non-polar orthorhombic (Pbcn) HfO2 with Al on 12.5% of the cation sites and compensating vacancies on 3.12% of the O sites, with the dopants clustered on neighbouring sites, stress-free, Hf28Al4O62 cell by HSE06 on r2SCAN+rVV10 geometries (remark: not checked against measurements) -> highest filled level relative to the polar Pca21 phase's (aligned at the anions) -0.13 eV, lowest empty level relative to the polar Pca21 phase's (aligned at the anions) 0.04 eV
P21/c Hf₀.₅Zr₀.₅O₂ with 12.5% of the cations replaced by Dy, charge-balanced by O vacancies at 3.12% site concentration, σ = 0, single SQS configuration, Hf₁₄Zr₁₄Dy₄O₆₂ by HSE06 on r2SCAN+rVV10 geometries (remark: not checked against measurements; 4f levels left out) -> highest filled level relative to the polar Pca21 phase's (aligned at the anions) -0.02 eV, lowest empty level relative to the polar Pca21 phase's (aligned at the anions) -0.15 eV
Sc-Ta co-doped m-HfO₂ (P21/c), 12.5 cat% Sc and 12.5 cat% Ta, σ = 0, single SQS configuration, Hf₂₄Sc₄Ta₄O₆₄ by HSE06 on r2SCAN+rVV10 geometries (remark: not checked against measurements) -> highest filled level relative to the polar Pca21 phase's (aligned at the anions) 0.03 eV, lowest empty level relative to the polar Pca21 phase's (aligned at the anions) -0.21 eV
t-phase ZrO₂ (P42/nmc) with 3.12% Pb (cation-site basis) and 1.56% compensating O vacancies (O-site basis), σ = 0, single SQS configuration, Zr₃₁PbO₆₃ by HSE06 on r2SCAN+rVV10 geometries (remark: not checked against measurements) -> highest filled level relative to the polar Pca21 phase's (aligned at the anions) 0.18 eV, lowest empty level relative to the polar Pca21 phase's (aligned at the anions) 0.34 eV
antipolar orthorhombic (Pbca) HfO2 with V on 3.12% of the cation sites and N on 1.56% of the anion sites, stress-free, one quasi-random Hf31VO63N cell by HSE06 on r2SCAN+rVV10 geometries (remark: not checked against measurements) -> highest filled level relative to the polar Pca21 phase's (aligned at the anions) -0.07 eV, lowest empty level relative to the polar Pca21 phase's (aligned at the anions) 0.07 eV
P21/c Hf₀.₅Zr₀.₅O₂ with 9.38% of the cations replaced by Si, σ = 0, single SQS configuration, Zr₁₅Hf₁₄Si₃O₆₄ by HSE06 on r2SCAN+rVV10 geometries (remark: not checked against measurements; the monoclinic phase is strongly distorted) -> highest filled level relative to the polar Pca21 phase's (aligned at the anions) -0.03 eV, lowest empty level relative to the polar Pca21 phase's (aligned at the anions) 0.13 eV
yttrium–gadolinium co-doped tetragonal HfO₂ (P42/nmc), on 3.12% and 3.12% of cation sites respectively, with 1.56% of O sites vacant as compensation, σ = 0, single SQS configuration, Hf₃₀YGdO₆₃ by HSE06 on r2SCAN+rVV10 geometries (remark: not checked against measurements; 4f levels left out) -> highest filled level relative to the polar Pca21 phase's (aligned at the anions) -0.10 eV, lowest empty level relative to the polar Pca21 phase's (aligned at the anions) 1.1 eV
tin-doped tetragonal HfO₂ (P42/nmc) with 6.25% of cation sites taken by Sn and 1.56% of O sites empty without charge compensation, σ = 0, single SQS configuration, Hf₃₀Sn₂O₆₃ by HSE06 on r2SCAN+rVV10 geometries (remark: not checked against measurements; the tetragonal cell is distorted, and is tetragonal only on average) -> highest filled level relative to the polar Pca21 phase's (aligned at the anions) -0.03 eV, lowest empty level relative to the polar Pca21 phase's (aligned at the anions) 0.31 eV
P42/nmc-phase ZrO₂ whose cation sites are 3.12% Ga and whose anion sites are 1.56% F, σ = 0, single SQS configuration, Zr₃₁GaO₆₃F by HSE06 on r2SCAN+rVV10 geometries (remark: not checked against measurements) -> highest filled level relative to the polar Pca21 phase's (aligned at the anions) -0.17 eV, lowest empty level relative to the polar Pca21 phase's (aligned at the anions) 0.03 eV
monoclinic (P21/c) ZrO2 with Al on 12.5% of the cation sites, Si on 6.25% of the cation sites and compensating vacancies on 3.12% of the O sites, stress-free, one quasi-random Zr26Al4Si2O62 cell by HSE06 on r2SCAN+rVV10 geometries (remark: not checked against measurements; the polar phase is strongly distorted) -> highest filled level relative to the polar Pca21 phase's (aligned at the anions) 0.07 eV, lowest empty level relative to the polar Pca21 phase's (aligned at the anions) 0.31 eV
antipolar orthorhombic (Pbca) ZrO2 with Ga on 6.25% of the cation sites, Sc on 6.25% of the cation sites and compensating vacancies on 3.12% of the O sites, stress-free, one quasi-random Zr28Ga2Sc2O62 cell by HSE06 on r2SCAN+rVV10 geometries (remark: not checked against measurements; the polar phase is strongly distorted) -> highest filled level relative to the polar Pca21 phase's (aligned at the anions) -0.01 eV, lowest empty level relative to the polar Pca21 phase's (aligned at the anions) -0.11 eV
monoclinic (P21/c) ZrO₂ where Al and Ge occupy 6.25% and 3.12% of the cation sites and compensating vacancies occupy 1.56% of the O sites, σ = 0, single SQS configuration, Zr₂₉Al₂GeO₆₃ by HSE06 on r2SCAN+rVV10 geometries (remark: not checked against measurements; the polar phase is strongly distorted) -> highest filled level relative to the polar Pca21 phase's (aligned at the anions) 0.09 eV, lowest empty level relative to the polar Pca21 phase's (aligned at the anions) -0.04 eV
Y-Nb co-doped m-HfO₂ (P21/c), 3.12 cat% Y and 3.12 cat% Nb, σ = 0, single SQS configuration, Hf₃₀YNbO₆₄ by HSE06 on r2SCAN+rVV10 geometries (remark: not checked against measurements) -> highest filled level relative to the polar Pca21 phase's (aligned at the anions) 0.03 eV, lowest empty level relative to the polar Pca21 phase's (aligned at the anions) -0.08 eV
t-phase Hf₀.₅Zr₀.₅O₂ (P42/nmc) with 6.25% Co (cation-site basis) and 3.12% compensating O vacancies (O-site basis), σ = 0, single SQS configuration, Hf₁₅Zr₁₅Co₂O₆₂ by HSE06 on r2SCAN+rVV10 geometries (remark: not checked against measurements) -> highest filled level relative to the polar Pca21 phase's (aligned at the anions) -0.18 eV, lowest empty level relative to the polar Pca21 phase's (aligned at the anions) 0.45 eV
tetragonal (P42/nmc) HfO2 with uncompensated vacancies on 1.56% of the O sites, stress-free, Hf32O63 cell by HSE06 on r2SCAN+rVV10 geometries (remark: not checked against measurements) -> highest filled level relative to the polar Pca21 phase's (aligned at the anions) 0.14 eV, lowest empty level relative to the polar Pca21 phase's (aligned at the anions) 0.01 eV
antipolar Pbca phase of Hf₀.₅Zr₀.₅O₂ with 6.25% of anion sites occupied by N and 3.12% of O sites left vacant for charge compensation, σ = 0, single SQS configuration, Hf₁₆Zr₁₆O₅₈N₄ by HSE06 on r2SCAN+rVV10 geometries (remark: not checked against measurements) -> highest filled level relative to the polar Pca21 phase's (aligned at the anions) 0.29 eV, lowest empty level relative to the polar Pca21 phase's (aligned at the anions) -0.22 eV
antipolar orthorhombic Pbca ZrO₂ with a cerium cation fraction of 25%, σ = 0, single SQS configuration, Zr₂₄Ce₈O₆₄ by HSE06 on r2SCAN+rVV10 geometries (remark: not checked against measurements; the polar phase is strongly distorted) -> highest filled level relative to the polar Pca21 phase's (aligned at the anions) -0.09 eV, lowest empty level relative to the polar Pca21 phase's (aligned at the anions) -0.01 eV
germanium-doped tetragonal ZrO₂ (P42/nmc) with 3.12% of cation sites taken by Ge and 1.56% of O sites empty without charge compensation, σ = 0, single SQS configuration, Zr₃₁GeO₆₃ by HSE06 on r2SCAN+rVV10 geometries (remark: not checked against measurements) -> highest filled level relative to the polar Pca21 phase's (aligned at the anions) 0.21 eV, lowest empty level relative to the polar Pca21 phase's (aligned at the anions) 0.44 eV
antipolar orthorhombic Pbca HfO₂ with a cerium cation fraction of 25%, σ = 0, single SQS configuration, Hf₂₄Ce₈O₆₄ by HSE06 on r2SCAN+rVV10 geometries (remark: not checked against measurements) -> highest filled level relative to the polar Pca21 phase's (aligned at the anions) -0.10 eV, lowest empty level relative to the polar Pca21 phase's (aligned at the anions) 0.00 eV
antipolar orthorhombic (Pbca) ZrO2 with Sn on 3.12% of the cation sites, stress-free, one quasi-random Zr31SnO64 cell by HSE06 on r2SCAN+rVV10 geometries (remark: not checked against measurements) -> highest filled level relative to the polar Pca21 phase's (aligned at the anions) -0.12 eV, lowest empty level relative to the polar Pca21 phase's (aligned at the anions) -0.11 eV
monoclinic (P21/c) ZrO2 with Ti on 12.5% of the cation sites, stress-free, one quasi-random Zr28Ti4O64 cell by HSE06 on r2SCAN+rVV10 geometries (remark: not checked against measurements) -> highest filled level relative to the polar Pca21 phase's (aligned at the anions) 0.02 eV, lowest empty level relative to the polar Pca21 phase's (aligned at the anions) 0.03 eV
tetragonal (P42/nmc) Hf₀.₅Zr₀.₅O₂ doped with Y on 6.25% of the cation sites, with compensating vacancies on 1.56% and uncompensated vacancies on 3.12% of the O sites, σ = 0, single SQS configuration, Hf₁₅Zr₁₅Y₂O₆₁ by HSE06 on r2SCAN+rVV10 geometries (remark: not checked against measurements) -> highest filled level relative to the polar Pca21 phase's (aligned at the anions) 0.47 eV, lowest empty level relative to the polar Pca21 phase's (aligned at the anions) 0.47 eV
t-phase ZrO₂ (P42/nmc) with 3.12% Ba (cation-site basis) and 1.56% compensating O vacancies (O-site basis), σ = 0, single SQS configuration, Zr₃₁BaO₆₃ by HSE06 on r2SCAN+rVV10 geometries (remark: not checked against measurements) -> highest filled level relative to the polar Pca21 phase's (aligned at the anions) -0.03 eV, lowest empty level relative to the polar Pca21 phase's (aligned at the anions) 0.21 eV
monoclinic (P21/c) ZrO2 with Al on 3.12% of the cation sites, Y on 3.12% of the cation sites and compensating vacancies on 1.56% of the O sites, stress-free, one quasi-random Zr30AlYO63 cell by HSE06 on r2SCAN+rVV10 geometries (remark: not checked against measurements) -> highest filled level relative to the polar Pca21 phase's (aligned at the anions) -0.04 eV, lowest empty level relative to the polar Pca21 phase's (aligned at the anions) 0.02 eV